DFT results

- reaction Mo(PhMe)* → Mo* + PhMe* on Mo(110): harmonic transition-state theory on RPBE//rev-vdW-DF2 (remark: an adsorbate's ring lies on the surface, and has nearly left its metal) log10 k_fwd (s⁻¹) at 200 °C 9.7, log10 k_fwd (s⁻¹) at 300 °C 10.3, log10 k_fwd (s⁻¹) at 400 °C 10.7
- elementary step Ru(acac)2(CO)2* → Ru(acac)2(CO)* + CO* on Ru(10-15) with 5.9 Al nm⁻² preadsorbed, 1.69 nm² cell, acac: acetylacetonate: harmonic transition-state theory on RPBE//rev-vdW-DF2 (remark: may be too fast, as any rise to the separated fragments isn't counted) log10 k_fwd (s⁻¹) at 200 °C 3.7, log10 k_fwd (s⁻¹) at 300 °C 5.3, log10 k_fwd (s⁻¹) at 400 °C 6.5, log10 of the reaction probability per gas-surface collision at 300 °C -1.6
- HI dissociation (HI* → H* + I*) on Al/Co-terminated CoAl(110) carrying 3.3 preadsorbed I per square nanometre, 0.91 nm² of surface per periodic cell: harmonic transition-state theory on RPBE//rev-vdW-DF2 (remark: the saddle is mainly another motion than the bond's breaking) log10 k_fwd (s⁻¹) at 200 °C 12.3, log10 k_fwd (s⁻¹) at 300 °C 12.3, log10 k_fwd (s⁻¹) at 400 °C 12.3, common logarithm of the rate constant of the back reaction in s⁻¹ per site, at 300 °C and unit coverages -8.1
- the reaction Al(CH3)2Cl* → Al(CH3)Cl* + CH3* on Al-terminated Al3Ti(110) precovered with 3.6 CH3CH(CH3)O per nm², 1.4 nm² cell: harmonic transition-state theory on RPBE//rev-vdW-DF2 (remark: the layer rearranges into a higher form than its reference, and a lower one may exist; an adsorbed state may be short-lived; no saddle, and the path may rise further; may be too fast, as any rise to the separated fragments isn't counted; the reactant is unbound in this method, so this means little) log10 k_fwd (s⁻¹) at 200 °C 2.4, log10 k_fwd (s⁻¹) at 300 °C 4.0, log10 k_fwd (s⁻¹) at 400 °C 5.1
- CH3CH(CH3)OH* → CH3C(CH3)OH* + H* on Rh(111) already carrying 3.0 × 10¹⁴ PF3/cm², 1.01 nm² of surface per periodic cell: harmonic transition-state theory on RPBE//rev-vdW-DF2 (remark: may be too fast, as any rise to the separated fragments isn't counted) log10 k_fwd (s⁻¹) at 200 °C 1.3, log10 k_fwd (s⁻¹) at 300 °C 3.2, log10 k_fwd (s⁻¹) at 400 °C 4.7
- reaction Ir(CH2CHCHCH2)(Cp)* → Ir(CH2CHCHCH2)* + (Cp)* on Ir(111) precovered with 5.6 CO per nm², 1.61 nm² of surface per periodic cell: harmonic transition-state theory on r²SCAN+rVV10//rev-vdW-DF2 (remark: the same calculation in rev-vdW-DF2 missed its lab check on clean surfaces' barriers; the saddle is mainly another motion than the bond's breaking; may be too fast, as any rise to the separated fragments isn't counted) log10 k_fwd (s⁻¹) at 200 °C 4.3, log10 k_fwd (s⁻¹) at 300 °C 5.5, log10 k_fwd (s⁻¹) at 400 °C 6.4
- Hf(NH2)Cl2(a) → Hf(NH)Cl2(a) + H(a) on HfN(100)-Hf/N: harmonic transition-state theory on optB88-vdW//rev-vdW-DF2 (remark: the same calculation in rev-vdW-DF2 missed its lab check on barriers; the barrier may be too low, as DFT didn't follow the whole path) log10 k_fwd (s⁻¹) at 200 °C 7.4, log10 k_fwd (s⁻¹) at 300 °C 8.4, log10 k_fwd (s⁻¹) at 400 °C 9.0, common logarithm of the rate constant of the back reaction in s⁻¹ per site, at 300 °C and unit coverages 2.9
- surface reaction SiH2CH3_ads → SiHCH3_ads + H_ads on tetragonal MoSi2(110) terminated by both Mo and Si atoms: harmonic transition-state theory on optB88-vdW//rev-vdW-DF2 (remark: the same calculation in rev-vdW-DF2 missed its lab check on barriers) log10 k_fwd (s⁻¹) at 200 °C 10.5, log10 k_fwd (s⁻¹) at 300 °C 11.0, log10 k_fwd (s⁻¹) at 400 °C 11.3, common logarithm of the rate constant of the back reaction in s⁻¹ per site, at 300 °C and unit coverages 7.9
- dissociation of adsorbed TaI5 into adsorbed TaI4 and I on the Cl-covered, Si-terminated TaSi2(10-12) surface (7.9 Cl nm⁻²), 1.53 nm² of surface per periodic cell: harmonic transition-state theory on RPBE//rev-vdW-DF2 (remark: the surface itself rearranges; the layer rearranges into a lower form than its reference; an adsorbed state may be short-lived; counts from the reactant's rearranged layer; the top may be too high, as its layer is in a higher form than the reactant's; may include a further rebuilding of the surface; only an estimate, as no saddle converged; may be too fast, as any rise to the separated fragments isn't counted; the reactant is unbound in this method, so this means little) log10 k_fwd (s⁻¹) at 200 °C 2.1, log10 k_fwd (s⁻¹) at 300 °C 3.9, log10 k_fwd (s⁻¹) at 400 °C 5.2
- the reaction Zr(N(CH3)2)* → Zr(CH3NCH2)* + H* on Al-terminated D023-ZrAl3(110): harmonic transition-state theory on r²SCAN+rVV10//rev-vdW-DF2 (remark: the same calculation in rev-vdW-DF2 missed its lab check on barriers; the barrier may be too low, as DFT didn't follow the whole path) log10 k_fwd (s⁻¹) at 200 °C 4.9, log10 k_fwd (s⁻¹) at 300 °C 6.1, log10 k_fwd (s⁻¹) at 400 °C 6.9, common logarithm of the rate constant of the back reaction in s⁻¹ per site, at 300 °C and unit coverages 8.0
- reaction NiCp2* → Ni(cyclo[CCHCHCHCH])(Cp)* + H* on Ni/Si-terminated NiSi(111) precovered with 3.9 I per nm², 1.54 nm² of surface per periodic cell: harmonic transition-state theory on r²SCAN+rVV10//rev-vdW-DF2 (remark: the same calculation in rev-vdW-DF2 missed its lab check on clean surfaces' barriers; may be too fast, as any rise to the separated fragments isn't counted) log10 k_fwd (s⁻¹) at 200 °C 6.7, log10 k_fwd (s⁻¹) at 300 °C 8.0, log10 k_fwd (s⁻¹) at 400 °C 8.9
- the reaction Cu(CH3CH(CH3)NC(CH3)NC(CH3)CH3)* → Cu* + CH3CH(CH3)NC(CH3)NC(CH3)CH3* on Al/Cu-terminated θ-CuAl2(101): harmonic transition-state theory on rev-vdW-DF2 (remark: this method missed its lab check on barriers) log10 k_fwd (s⁻¹) at 200 °C 10.6, log10 k_fwd (s⁻¹) at 300 °C 11.0, log10 k_fwd (s⁻¹) at 400 °C 11.2, common logarithm of the rate constant of the back reaction in s⁻¹ per site, at 300 °C and unit coverages 9.0
- dissociation of adsorbed AlF into adsorbed Al and F on the Al-terminated Ni2Al3(10-11) surface: harmonic transition-state theory on optB88-vdW//rev-vdW-DF2 (remark: the same calculation in rev-vdW-DF2 missed its lab check on barriers) log10 k_fwd (s⁻¹) at 200 °C 6.2, log10 k_fwd (s⁻¹) at 300 °C 7.3, log10 k_fwd (s⁻¹) at 400 °C 8.1, common logarithm of the rate constant of the back reaction in s⁻¹ per site, at 300 °C and unit coverages 5.8, log10 of the reaction probability per gas-surface collision at 300 °C 0.0
- reaction Al(CH3)3* → Al(CH3)2* + CH3* on Al-terminated γ-TiAl(110) precovered with 6.6 I per nm², 1.37 nm² of surface per periodic cell: harmonic transition-state theory on optB88-vdW//rev-vdW-DF2 (remark: the same calculation in rev-vdW-DF2 missed its lab check on clean surfaces' barriers; the surface itself rearranges; the saddle has no imaginary mode on a rigid slab; the layer rearranges into a higher form than its reference, and a lower one may exist; may include a further rebuilding of the surface; getting through the layer probably has a higher barrier; may be too fast, as any rise to the separated fragments isn't counted) log10 k_fwd (s⁻¹) at 200 °C -13.6, log10 k_fwd (s⁻¹) at 300 °C -9.6, log10 k_fwd (s⁻¹) at 400 °C -6.8
- reaction Ru(chd)(CO)* → Ru(chd)* + CO* on Ru/Si-terminated CsCl-type RuSi(110) precovered with 14.4 Si per nm², 0.97 nm² cell, chd: 1,3-cyclohexadiene: harmonic transition-state theory on rev-vdW-DF2 (remark: this method missed its lab check on clean surfaces' barriers; the surface itself rearranges; the saddle has no imaginary mode on a rigid slab) log10 k_fwd (s⁻¹) at 200 °C -0.3, log10 k_fwd (s⁻¹) at 300 °C 1.9, log10 k_fwd (s⁻¹) at 400 °C 3.4
- the reaction HI* + O* → OH* + I* on Si-terminated ZrSi2(021) (axes c < a < b): harmonic transition-state theory on RPBE//rev-vdW-DF2 log10 of the forward reaction rate per site in s⁻¹ at unit coverages and 200 °C 10.2, log10 of the forward reaction rate per site in s⁻¹ at unit coverages and 300 °C 10.6, log10 of the forward reaction rate per site in s⁻¹ at unit coverages and 400 °C 10.8, common logarithm of the rate constant of the back reaction in s⁻¹ per site, at 300 °C and unit coverages -0.1